When InAlAsSb in #8 is calculated with PBEsol, the calculated gap between filled and empty levels is 0.018 eV.
We ran r2SCAN on neutral Cu$_{\mathrm{i}}$ in Ti$_{4}$CuGaN$_{2}$ (titanium copper gallium nitride) in #187 (32-site supercell, all Δμ = 0 relative to the elemental phases) and found that its defect formation energy is -0.23 eV.